reaction AlH3(N(CH3)3)* → AlH3* + N(CH3)3* on Al/Ni-terminated NiAl(110) precovered with 1.2 acac per nm², 1.64 nm² cell, acac: acetylacetonate / harmonic transition-state theory on optB88-vdW//rev-vdW-DF2 (remark: the same calculation in rev-vdW-DF2 missed its lab check on clean surfaces' barriers; only an estimate, as no saddle converged; may be too fast, as any rise to the separated fragments isn't counted) / log10(k_1/s⁻¹), forward step, T = 200 °C: 6.2 / log10(k_1/s⁻¹), forward step, T = 300 °C: 7.5 / log10(k_1/s⁻¹), forward step, T = 400 °C: 8.4 / common logarithm of the reaction probability per surface collision from the gas phase at 300 °C, layer blocking not included: 0.0
TiO2/SiO2 superlattice (rutile phase, (101) stacking), 2 cation layers alternating with 2, unstressed P21/c phase, parent rutile axes, single-domain state at 0 K, strain held fixed / DFT-PBEsol (remark: the same calculation in r2SCAN+rVV10 missed its lab check; undoped rutile TiO2 comes out much too soft) / secant permittivity along the layer normal between ±1 MV/cm: 24.0 / induced polarization P_ind (1 MV/cm, E ⊥ layers): 2.03 μC/cm2 / capacitive energy density with an electric field of 1 MV/cm across the layers: 1.01 J/cm³
pair of neutral Sr and Pd atoms in vacuum, lowest-energy state found, with respect to the isolated atoms / scalar-relativistic r2SCAN (remark: not checked against measurements) / V(r = 0.3 Å): 10450.7 eV / V(r = 0.35 Å): 7100.5 eV / V(r = 0.4 Å): 5038.2 eV / V(r = 0.45 Å): 3539.3 eV / V(r = 0.5 Å): 2551.2 eV / V(r = 0.6 Å): 1438.9 eV
Pca2₁ HfO2 with 12.5% Cr on cation sites, compensated by vacancies on 3.12% of O sites, no applied stress, one SQS realization with cell contents Hf28Cr4O62 / DFT-PBEsol (remark: not checked against measurements) / mean optical dielectric constant: 5.37
amorphous multicomponent oxide with In, Ga and Zn cations in a mole ratio of 3:1:2, In atom (bonded to 6 O; 2.66 Å from the defect) at an O vacancy (charge 0; the missing O was bonded to 3 In and 1 Zn; nearest metals Zn at 1.5 Å, In at 2.0 Å, In at 2.4 Å, In at 2.7 Å and In at 3.4 Å) / HSE06 on r2SCAN geometries (remark: such values missed their lab check, which had only other elements; a learned potential made the glass; includes a lasting rearrangement of the glass) / ¹¹⁵In C_Q: 111 MHz
beta-Si3N4 in P63/m, Al on Si's site next to C on N's site, charge +1, spin 1/2, on the N site with 3 Si at a mean 1.73 Å, about C1 symmetry, nucleus: Si with 3 N at 1.71 to 1.73 Å and 1 C at 1.93 Å, 1.93 Å from the atom with the most spin, the higher in isotropic coupling's size of 2 such / PBEsol on HSE06 geometries (remark: the isotropic part lacks core polarization) / ²⁹Si isotropic hf coupling (A_xx + A_yy + A_zz)/3: 16.2 MHz / axial component b of the ²⁹Si hyperfine tensor (A∥ = a + 2b): -1.55 MHz
the reaction cyclo[CH(CH3)CH2CH2CH2CH2]* → cyclo[C(CH3)CH2CH2CH2CH2]* + H* on Rh(211) / rev-vdW-DF2 (remark: this method missed its lab check) / activation barrier relative to the adsorbed reactant: 0.36 eV / transition-state energy relative to the gas-phase reactant: -0.48 eV
monoclinic HfO2 in P2_1/c, no. 14, W_Hf, spin magnetic moments of 0 and 1 μB in charge states +2 and +1, respectively / DD-r2SCAN (remark: the host also self-traps holes; such barriers missed their lab check, and real ones can be far lower) / classical thermal barrier for hole capture from the 1D configuration-coordinate model, starting charge state +1: 1.48 eV / Marcus activation energy for hole capture by the defect in charge state +1: 1.22 eV
amorphous Ga2O3, O atom (bonded to 3 Ga; 3.30 Å from the defect) at an O vacancy (charge 0; the missing O was bonded to 3 Ga; nearest metals Ga at 1.3 Å, Ga at 1.7 Å, Ga at 3.0 Å, Ga at 3.2 Å and Ga at 3.3 Å) / HSE06 on r2SCAN geometries (remark: such values missed their lab check; a learned potential made the glass; includes a lasting rearrangement of the glass) / ¹⁷O NMR quadrupolar coupling parameter C_Q: 5.09 MHz
one Cl2 molecule on free-standing graphene with a six-atom hole (one ring) whose 6 rim atoms are replaced by O, at the transition state for passing through / r2SCAN+rVV10 / harmonic frequency of the adsorbate's highest mode (frozen substrate): 556 cm⁻¹ / frozen-sheet ν̃_harm of the 2nd highest guest mode: 192 cm⁻¹ / harmonic frequency of the adsorbate's 3rd highest mode (substrate held fixed): 190 cm⁻¹
adlayer of OH on Si-terminated IrSi(011) (axes b < a < c), surface cell area 1.57 nm² / rev-vdW-DF2 (remark: the surface itself rearranges; lies above a mixture of thinner and denser layers in rev-vdW-DF2; the thin slab's top layer has slid) / WF at 15.3 per nm²: 4.84 eV / Δq_Bader per adsorbate (mean, negative for electron gain) at 15.3 nm⁻²: -0.74 e
alpha-quartz SiO2 in P3221, interstitial H next to interstitial O, net spin 1 μB at charge 0 and 0 μB at charge -1, in a metastable form at charge -1 / DD-r2SCAN / mass-weighted lattice relaxation ΔQ between the 0 and -1 charge states: 4.57 amu^½ Å / largest atomic displacement between the 0 and -1 charge states: 0.52 Å
missing oxygen atom in amorphous In-Ga-Zn oxide with In, Ga and Zn in the atomic ratio 4:2:3, sample #5 (168 atoms), Fermi level at the CBM, relative to ½O2 / HSE06 (relaxed in HSE06) (remark: a learned potential made the glass; not checked against measurements) / sum of the lowest formation energy and the long-range migration barrier, charge +2: 3.55 eV
Sn-substituted Hf0.5Zr0.5O2 (monoclinic, P21/c) with a Sn cation fraction of 37.5%, no applied stress, one SQS realization with cell contents Sn12Hf10Zr10O64 / r2SCAN+rVV10 (remark: not checked against measurements; the monoclinic phase is strongly distorted) / mean optical dielectric constant: 4.53
NaTaO3 crystallized in a perovskite lattice, (001) film at -3% biaxial strain, space group Pna21, pseudocubic axes a ≤ b / r2SCAN+rVV10 (remark: not checked against measurements) / average polar shift of Ta in the a direction: 0.000 Å / average Ta polar off-centering along b: 0.000 Å / average Ta polar off-centering along c: 0.068 Å
layered hexagonal (held flat) GaN with Sc on 16.7% of the cation sites, with the dopants filling adjacent basal planes in turn, stress-free, Ga40Sc8N48 cell / DFT-r2SCAN (remark: not checked against measurements) / relative energy with respect to the wurtzite phase: 370.7 meV per formula unit
tetragonal (P42/nmc) ZrO2 with Y on 6.25% of the cation sites and compensating vacancies on 1.56% of the O sites, clamped to the polar phase's (111) plane at -1% biaxial strain, in its own lowest orientation, one quasi-random Zr30Y2O63 cell / HSE06 on r2SCAN+rVV10 geometries (remark: not checked against measurements) / energy of the highest filled state with respect to the polar Pca2_1 film's, with the anions as the alignment reference: -0.13 eV / lowest unoccupied level relative to that of the polar Pca21 film, aligned at the anions: 0.71 eV
amorphous multicomponent oxide with In, Ga and Zn cations in a mole ratio of 1:3:6, In atom (neighbours O at 2.05, 2.13, 2.13, 2.17 and 2.19 Å; nearest metal Zn at 2.91 Å), defect-free, melt-quenched sample 1 / DFT-r2SCAN (remark: not checked against measurements; a learned potential made the glass) / initial-state chemical shift of the In 1s binding energy from its mean in the defect-free film: -0.09 eV
cubic B1 P1 in F-43m, no. 216, three-layer (111) twin lamella, upper and lower faces combined / HSE06 on r2SCAN geometries (remark: not checked against measurements) / planar fault energy: 42.8 mJ/m²
the reaction CHNCH* → HCN* + CH* on Si-terminated CoSi2(111) / harmonic transition-state theory on r2SCAN+rVV10//rev-vdW-DF2 (remark: the same calculation in rev-vdW-DF2 missed its lab check on barriers) / log10(k_1/s⁻¹), forward step, T = 200 °C: 2.0 / log10(k_1/s⁻¹), forward step, T = 300 °C: 3.9 / log10(k_1/s⁻¹), forward step, T = 400 °C: 5.2 / log10 of the reverse rate constant in s⁻¹ at 300 °C, per site at unit coverages: 5.2
hydroxylated α-Al2O3(0001), with 15.3 bridging OH per nm², Mo atom (in F4Mo; bonded to 4 F, and to 3 O of the surface) of the adsorbed product of the step O-H* + O-MoF5* → (O)2MoF4* + HF (earlier: MoF6 binds at O-H and loses F as HF), coverage 0.73 per nm² / r2SCAN ΔSCF on r2SCAN+rVV10 geometries (remark: its lab check passed, but had no case like this; its calibration, in a metal, may not carry over; the product may have lower forms; less sure, as electrons probably drifted into a level that the hole pulls down; functionals disagree widely; less sure for a transition metal in a compound) / binding energy E_b of the molybdenum 3d5/2 level with respect to the vacuum level of the surface without adsorbates (calibrated to one measured line): 237.82 eV
pair of neutral S and Mo atoms in vacuum, lowest state identified, atoms colliding head-on, vs. initial relative kinetic energy / scalar-relativistic ωB97M-V (remark: not checked against measurements) / internuclear separation at closest approach for E = 1000 eV: 0.538 Å / internuclear separation at closest approach for E = 3000 eV: 0.3668 Å
cubic AlN (aluminum nitride) in F-43m, no. 216, intrinsic stacking fault (ISF) on (111), repeat distance 50 Å / TASK on r2SCAN geometries (remark: not checked against measurements) / theoretical bandgap narrowing: 0.202 eV / valence band maximum relative to that of the perfect crystal: 0.167 eV / conduction band minimum relative to that of the pristine bulk: -0.036 eV
Zn-doped wurtzite Al0.67Sc0.33N with 18.8% cation substitution and compensating N vacancies on 6.25% of N sites, zero stress, one Al23Sc16Zn9N45 special quasirandom structure (SQS), single-domain / DFT-PBEsol (remark: not checked against measurements) / elastic tensor component C11: 236 GPa / elastic tensor component C12: 133 GPa / elastic tensor component C13: 111 GPa / elastic tensor component C33: 144 GPa / elastic tensor component C44: 78 GPa